First-principles data

- SrAu6Si(11-20) [#166], 10.1-Å-thick slab: r²SCAN+SOC WF 4.70 eV
- Rh4Ni(001) [#71], 19.7-Å-thick slab: hybrid DFT (HSE06) (remark: doubtful: it includes the strain energy of another functional's geometry) surface energy σ 2.71 J/m^2
- AuSnSb [#198], S incorporated on the Sb sublattice, 1/8 substitution: DFT (r2SCAN) energy of substitution -0.24 eV
- Na2Pb2S3 [#12]: hybrid DFT (HSE06) a-axis lattice constant 14.06 Å, lattice constant b 4.304 Å, length of lattice vector c 7.130 Å, mass density 4.565 g/cm^3, average nearest-neighbor distance ⟨d_NN⟩ 2.683 Å, lattice angle β of the conventional cell 110.3 °
- GaAl4P4As(100) [#44], 3.9-Å-thick slab: hybrid DFT (HSE06) average nearest-neighbor distance ⟨d_NN⟩ 2.297 Å, film thickness (nucleus to nucleus) 2.711 Å, shortest interatomic distance 2.281 Å
- NbCoGe(11-20) [#186], 4.0-Å-thick slab: DFT (PBEsol) DOS near E_F (about ±0.2 eV) 0.710 states/eV per atom
- Ni2CuAl4 [Amm2], (010) surface, 5.5 Å film: r²SCAN+rVV10 (remark: doubtful: the cells may differ in a second way, such as a distortion that only some of them made, so their differences needn't come from the stated change) DOS near E_F (about ±0.2 eV) 0.419 states/eV per atom
- Au4Ag2Cd3 [#12]: r²SCAN+D4+SOC DOS near E_F (about ±0.4 eV) 0.269 states/eV per atom
- HfTi3C2N2 [#99]: TASK DOS near E_F (about ±0.4 eV) 0.259 states/eV per atom
- FeVO4 [#30], Ti incorporated on the Fe sublattice, 1/4 substitution: DFT (r2SCAN) (remark: not the ground state) a-axis lattice constant 4.816 Å, lattice constant b 4.472 Å, length of lattice vector c 5.573 Å, average bond length at the dopant site (6 nearest neighbors) 1.965 Å, atomic volume change ΔΩ/Ω_0 -0.053 %
- Mg7Sn [#139], In incorporated on the Sn sublattice, 1/9 substitution: hybrid DFT (HSE06) energy of substitution 0.13 eV
- Hf4CuZn3 [P4/mmm], (110) surface, 6.8 Å film: BEEF-vdW (remark: doubtful: it includes the strain energy of another functional's geometry) surface energy σ 1.77 J/m^2
- ScZrZn2 [#225]: PET-MAD-S 1.6 (machine-learned potential) (remark: without LO-TO splitting) ω_max(Γ) 211 cm-1
- BaSrRhGe [#160]: DFT (r2SCAN) formation energy -0.57 eV/atom
- ScNb2Si2(100) [#127], 13.7-Å-thick slab: hybrid DFT (HSE06) DOS near E_F (about ±0.2 eV) 0.488 states/eV per atom
- PtPd8As2(110) [#12], 11.5-Å-thick slab: DFT (r2SCAN) WF 4.69 eV
- Sc2Au3In [#164]: DFT (r2SCAN) DOS near E_F (about ±0.4 eV) 0.479 states/eV per atom
- Pd4CuAl3 [#123], neutral Al-site vacancy (14-fold site), 32-atom cell, chemical potentials of the pure elements: DFT (PBEsol) defect formation energy 2.25 eV
- Bi2In2Ga2Se9 [#12]: PET-OMat-S+D3(BJ) (machine-learned potential) formation energy -0.43 eV/atom
- MgLaIr2Ge2(10-10) [#164], 3.7-Å-thick slab: hybrid DFT (HSE06) calculated band gap 0.00 eV
- Sc6SbAs3S2 [#2], neutral As-site vacancy (site 1 of 2), 36-atom cell, chemical potentials of the pure elements: r²SCAN+SOC (remark: doubtful: it includes the strain energy of another functional's geometry) defect formation energy 3.80 eV
- FePt2Ni2(11-20) [#160], 5.3-Å-thick slab: DFT (r2SCAN) average nearest-neighbor distance ⟨d_NN⟩ 2.472 Å, film thickness (nucleus to nucleus) 4.024 Å, shortest interatomic distance 2.374 Å
- Ag2SeO3 [#14], Sb incorporated on the Se sublattice, 1/8 substitution: DFT (PBEsol) (remark: doubtful: it relaxed to a cell whose proportions differ from the given one's by over 8%) energy of substitution 0.00 eV
- inverse spinel MgIn2O4 [#74], Ag incorporated on the Mg sublattice, 1/4 substitution: hybrid DFT (HSE06) (remark: doubtful: it includes the strain energy of another functional's geometry) energy of substitution 6.60 eV